Ca2MgNSb (space group P4/mmm) by GGA-PBEsol -> shear modulus (Hill average) 55.62 GPa, Young's modulus (Hill average) 130.9 GPa, elastic constant C11 140.1 GPa, elastic constant C12 17.10 GPa, elastic constant C13 39.52 GPa, elastic constant C33 137.1 GPa
TaPd5 (space group Cmmm) by SevenNet-l3i5 (machine-learned potential) -> shear modulus (Hill average) 52.14 GPa, Young's modulus (Hill average) 143.3 GPa, Poisson's ratio (Hill average) 0.374, longitudinal speed of sound in a polycrystal 4.547 km/s, transverse speed of sound in a polycrystal 2.040 km/s, elastic Debye temperature 273.3 K
BPd (space group P-3m1) by PET-OMAD-S (machine-learned potential) -> shear modulus (Hill average) 77.27 GPa, Young's modulus (Hill average) 202.7 GPa, elastic constant C11 307.4 GPa, elastic constant C12 88.04 GPa, elastic constant C13 145.1 GPa, elastic constant C33 243.3 GPa
GeLa3Zn2 (space group Cmmm) by PET-OMat-S (machine-learned potential) -> shear modulus (Hill average) 21.80 GPa, Young's modulus (Hill average) 57.05 GPa, Poisson's ratio (Hill average) 0.308, longitudinal speed of sound in a polycrystal 3.495 km/s, transverse speed of sound in a polycrystal 1.839 km/s, elastic Debye temperature 205.1 K
silver metaborate (space group I-42d) by GGA-PBEsol -> shear modulus (Hill average) 83.57 GPa, Young's modulus (Hill average) 221.1 GPa, elastic constant C11 339.1 GPa, elastic constant C12 137.2 GPa, elastic constant C13 164.1 GPa
ordered Al0.5In0.5Sc (space group Cmcm) by GGA-PBEsol -> shear modulus (Hill average) 26.09 GPa, Young's modulus (Hill average) 70.32 GPa, Poisson's ratio (Hill average) 0.347, longitudinal speed of sound in a polycrystal 4.847 km/s, transverse speed of sound in a polycrystal 2.344 km/s, elastic Debye temperature 287.7 K
ClH4Na5 (space group Immm) by GGA-PBEsol -> shear modulus (Hill average) 17.18 GPa, Young's modulus (Hill average) 41.50 GPa, Poisson's ratio (Hill average) 0.208, longitudinal speed of sound in a polycrystal 5.388 km/s, transverse speed of sound in a polycrystal 3.272 km/s
SrMoF6 (space group I4/m) by MACE-MPA-0 (machine-learned potential) (remark: doubtful) -> shear modulus (Hill average) 20.42 GPa, Young's modulus (Hill average) 53.81 GPa, elastic constant C11 120.1 GPa, elastic constant C12 13.58 GPa, elastic constant C44 9.34 GPa, Poisson's ratio (Hill average) 0.317
GaInScY (space group P4mm) by MACE-MPA-0 (machine-learned potential) -> shear modulus (Hill average) 16.63 GPa, Young's modulus (Hill average) 45.68 GPa, elastic constant C11 69.81 GPa, elastic constant C12 49.40 GPa, elastic constant C13 60.04 GPa, elastic constant C33 70.71 GPa
Al2As4BGa (space group Amm2) by GFN1-xTB (tight binding) -> shear modulus (Hill average) 32.74 GPa, Young's modulus (Hill average) 85.87 GPa, Poisson's ratio (Hill average) 0.311, Vickers hardness (empirical estimate) 4.943 GPa, longitudinal speed of sound in a polycrystal 5.149 km/s, transverse speed of sound in a polycrystal 2.694 km/s
ScW2B6 (space group P6/mmm) by PET-OMat-S (machine-learned potential) -> shear modulus (Hill average) 165.2 GPa, Young's modulus (Hill average) 409.3 GPa, elastic constant C11 527.6 GPa, elastic constant C12 103.7 GPa, elastic constant C13 198.3 GPa, elastic constant C33 319.7 GPa
CrB-type ZrAl (space group Cmcm) by PET-OMAD-S (machine-learned potential) -> shear modulus (Hill average) 59.65 GPa, Young's modulus (Hill average) 149.9 GPa, Poisson's ratio (Hill average) 0.257, longitudinal speed of sound in a polycrystal 5.971 km/s, transverse speed of sound in a polycrystal 3.415 km/s, elastic Debye temperature 422.0 K
NaZnSeH (space group R-3m) by PET-OMAD-S (machine-learned potential) -> shear modulus (Hill average) 19.03 GPa, Young's modulus (Hill average) 48.05 GPa, elastic constant C11 75.91 GPa, elastic constant C12 27.47 GPa, elastic constant C13 19.66 GPa, elastic constant C33 38.24 GPa
RhYZr2 (space group P4mm) by MACE-MPA-0 (machine-learned potential) -> shear modulus (Hill average) 32.03 GPa, Young's modulus (Hill average) 84.79 GPa, elastic constant C11 153.6 GPa, elastic constant C12 54.90 GPa, elastic constant C13 61.83 GPa, elastic constant C33 85.16 GPa
AsSAt (space group P21/m) by GGA-PBEsol -> shear modulus (Hill average) 6.66 GPa, Young's modulus (Hill average) 17.52 GPa, Poisson's ratio (Hill average) 0.316, longitudinal speed of sound in a polycrystal 2.052 km/s, transverse speed of sound in a polycrystal 1.065 km/s
Sc4GeO8 (space group C2/m) by rigid-ion Morse (force field) -> shear modulus (Hill average) 57.75 GPa, Young's modulus (Hill average) 151.3 GPa, highest zone-centre vibration of the computed cell 888.1 cm⁻¹, Poisson's ratio (Hill average) 0.310, longitudinal speed of sound in a polycrystal 7.483 km/s, transverse speed of sound in a polycrystal 3.925 km/s
CsLiO2Zn (space group I-4m2) by GGA-PBEsol -> shear modulus (Hill average) 27.87 GPa, Young's modulus (Hill average) 71.66 GPa, elastic constant C11 139.6 GPa, elastic constant C12 20.11 GPa, elastic constant C13 26.63 GPa
Ra2S2SeSr (space group C2/c) by GGA-PBEsol -> shear modulus (Hill average) 24.13 GPa, Young's modulus (Hill average) 60.91 GPa, highest zone-centre vibration of the computed cell 218.0 cm⁻¹, energy of mixing from Ra2SrS3 and Ra2SrSe3 in the Immm structure 5.706 meV/atom, Poisson's ratio (Hill average) 0.262, longitudinal speed of sound in a polycrystal 3.630 km/s
PbTe2Zn (space group P3m1) by LDA -> shear modulus (Hill average) 12.51 GPa, Young's modulus (Hill average) 32.54 GPa, elastic constant C11 65.19 GPa, elastic constant C12 27.63 GPa, elastic constant C13 14.05 GPa, elastic constant C33 29.22 GPa
Al6Mn3NbV2 (space group Imm2) by MACE-MPA-0 (machine-learned potential) -> shear modulus (Hill average) 40.12 GPa, Young's modulus (Hill average) 110.1 GPa, highest zone-centre vibration of the computed cell 424.2 cm⁻¹, energy of mixing from VMnAl2 and NbMnAl2 in the F-43m structure 2.236 meV/atom, Poisson's ratio (Hill average) 0.372, longitudinal speed of sound in a polycrystal 6.021 km/s
MgSn5Te6 (space group C2/m) by GGA-PBEsol -> shear modulus (Hill average) 26.92 GPa, Young's modulus (Hill average) 67.81 GPa, Poisson's ratio (Hill average) 0.260, longitudinal speed of sound in a polycrystal 3.624 km/s, transverse speed of sound in a polycrystal 2.065 km/s, elastic Debye temperature 219.1 K
ZnSiO3 (space group R3c) by rigid-ion Morse (force field) -> shear modulus (Hill average) 74.97 GPa, Young's modulus (Hill average) 198.7 GPa, elastic constant C11 406.2 GPa, elastic constant C12 166.5 GPa, elastic constant C13 73.28 GPa, elastic constant C33 309.4 GPa
K2CsOBr (space group P4/mmm) by MACE-MPA-0 (machine-learned potential) -> shear modulus (Hill average) 11.47 GPa, Young's modulus (Hill average) 28.89 GPa, elastic constant C11 38.56 GPa, elastic constant C12 13.11 GPa, elastic constant C13 9.72 GPa, elastic constant C33 37.89 GPa
wolframite-type gallium orthotantalate by GGA-PBEsol -> shear modulus (Hill average) 89.14 GPa, Young's modulus (Hill average) 234.6 GPa, Poisson's ratio (Hill average) 0.316, longitudinal speed of sound in a polycrystal 6.350 km/s, transverse speed of sound in a polycrystal 3.295 km/s
GaTi2 (space group P6_3/mmc) by PET-OMAD-S (machine-learned potential) -> shear modulus (Hill average) 58.39 GPa, Young's modulus (Hill average) 151.4 GPa, elastic constant C11 205.7 GPa, elastic constant C12 123.7 GPa, elastic constant C13 54.30 GPa, elastic constant C33 243.6 GPa
Lu6N3OS2 (space group C2/m) by SevenNet-l3i5 (machine-learned potential) -> shear modulus (Hill average) 77.19 GPa, Young's modulus (Hill average) 195.9 GPa, Poisson's ratio (Hill average) 0.269, longitudinal speed of sound in a polycrystal 4.777 km/s, transverse speed of sound in a polycrystal 2.686 km/s, elastic Debye temperature 359.6 K
RhRu (space group P4/mmm) by PET-OMAD-S (machine-learned potential) -> shear modulus (Hill average) 200.8 GPa, Young's modulus (Hill average) 492.2 GPa, highest zone-centre vibration of the computed cell 203.7 cm⁻¹, energy of mixing from Rh and Ru in the Fm-3m structure 17.22 meV/atom, Poisson's ratio (Hill average) 0.226, longitudinal speed of sound in a polycrystal 6.697 km/s
Ag2GeHgS4 (space group I-4) by MACE-MPA-0 (machine-learned potential) -> shear modulus (Hill average) 13.92 GPa, Young's modulus (Hill average) 38.20 GPa, elastic constant C11 59.43 GPa, elastic constant C12 46.37 GPa, elastic constant C13 43.92 GPa, elastic constant C33 60.07 GPa
Hg7S2Se2Te3 (space group R3m) by Stillinger-Weber (force field) -> shear modulus (Hill average) 16.35 GPa, Young's modulus (Hill average) 44.16 GPa, elastic constant C11 70.85 GPa, elastic constant C12 38.18 GPa, elastic constant C13 36.80 GPa, elastic constant C33 79.42 GPa
Al3B2As5 (space group Imm2) by PET-OMat-S (machine-learned potential) -> shear modulus (Hill average) 52.85 GPa, Young's modulus (Hill average) 130.3 GPa, Poisson's ratio (Hill average) 0.232, Vickers hardness (empirical estimate) 7.981 GPa, longitudinal speed of sound in a polycrystal 6.087 km/s, transverse speed of sound in a polycrystal 3.595 km/s
Mn3SiV2 (space group R-3m) by SevenNet-l3i5 (machine-learned potential) -> shear modulus (Hill average) 74.74 GPa, Young's modulus (Hill average) 197.1 GPa, elastic constant C11 303.7 GPa, elastic constant C12 146.1 GPa, elastic constant C13 112.0 GPa, elastic constant C33 285.0 GPa
InGa4N5 (space group Imm2) by GGA-PBEsol -> shear modulus (Hill average) 91.95 GPa, Young's modulus (Hill average) 234.6 GPa, Poisson's ratio (Hill average) 0.276, Vickers hardness (empirical estimate) 13.88 GPa, longitudinal speed of sound in a polycrystal 6.832 km/s